With r2SCAN on r2SCAN+rVV10 geometries, we obtain for a surface Ga atom (bonded to 4 O, and to 2 O of the adsorbate; 1.9 Å below the adsorbate-free surface's top heavy atom) beside the adsorbed product of the step OH* + AcOH → OAc* + H2O on hydroxylated β-Ga2O3(010), with 5.8 terminal OH and 5.8 bridging OH per nm² (coverage 0.73 per nm²) (remark: the product may have lower forms) a Bader charge of Ga (ground state) of 1.98 e and a Bader charge of Ga (with the core hole, counting its charge) of 2.38 e.
Calculations on the Li$_{\mathrm{i}}$-Mg$_{\mathrm{Ga}}$ associate in wurtzite gallium(III) nitride in P6$_{3}$mc (charge 0) with r²SCAN yield a Bader charge of Ga (one atom 3.6 Å from the defect's centre) of 1.59 e, a Bader charge of N (one atom 3.8 Å from the defect's centre) of -1.62 e, a Bader charge of Ga (one atom 4.0 Å from the defect's centre) of 1.61 e and a Bader charge of Ga (one atom 4.1 Å from the defect's centre) of 1.61 e.
Calculations on a Te$_{\mathrm{As}}$ center in CuAu-I ordered In$_{0.5}$Ga$_{0.5}$As (In and Ga in alternate (001) planes (the real alloy is mostly random), charge +1) with r²SCAN yield a Bader charge of Ga (mean over 2 atoms 2.7 Å from the defect's centre) of 0.67 e, a Bader charge of In (one atom 2.8 Å from the defect's centre) of 0.70 e, a Bader charge of In (one atom 2.9 Å from the defect's centre) of 0.70 e, a Bader charge of As (mean over 4 atoms 4.0 Å from the defect's centre) of -0.69 e, a Bader charge of As (mean over 4 atoms 4.2 Å from the defect's centre) of -0.69 e and a Bader charge of As (mean over 3 atoms 4.4 Å from the defect's centre) of -0.68 e.
Calculations on the Ga$_{\mathrm{Al}}$-Cl$_{\mathrm{O}}$ associate in α-aluminium oxide in R$\bar{3}$c (charge -1, atom: Ga with 3 O at 2.04 to 2.16 Å and 1 Cl at 2.55 Å, part of the defect) with r²SCAN yield a Bader charge of Ga (ground state) of 0.81 e.
Calculations on the V$_{\mathrm{As}}$-Ga$_{\mathrm{As}}$ associate in cubic gallium(III) arsenide (charge +1, atom: Ga with 3 As at 2.40 to 2.41 Å, 3.6 Å from the defect) with r²SCAN yield a Bader charge of Ga (ground state) of 0.59 e and a change in the Bader charge of Ga (from the perfect crystal) of -0.08 e.
Calculations on amorphous Ni$_{50}$Ta$_{50}$ with one Ni atom replaced by Ga (mean over sites) with r²SCAN (remark: a learned potential made the glass) yield a Bader charge of Ga of -0.38 e, a Bader volume of Ga of 14.0 Å³, a magnetic moment of Ga of 0 μB and a distance from Ga to its nearest atom of 2.33 Å.
Calculations on the V$_{\mathrm{P}}$-Mg$_{\mathrm{Ga}}$ associate in 3C-gallium(III) phosphide (charge -2) with r²SCAN yield a Bader charge of Ga (mean over 4 atoms 4.1 Å from the defect's centre) of 0.79 e, a Bader charge of P (one atom 4.4 Å from the defect's centre) of -0.80 e and a Bader charge of P (mean over 2 atoms 4.6 Å from the defect's centre) of -0.80 e.
Calculations on amorphous Ta$_{50}$Si$_{20}$N$_{30}$ with one Ta atom replaced by Ga (mean over sites) with r²SCAN (remark: a learned potential made the glass) yield a Bader charge of Ga of 0.39 e, a Bader volume of Ga of 13.8 Å³, a magnetic moment of Ga of 0 μB and a distance from Ga to its nearest atom of 2.07 Å.